Formula; Space group; Functional; Enthalpy of formation [eV/atom]
rhombohedral Ag2 Mn1 O6 Te1; R3; PBEsol; -1.00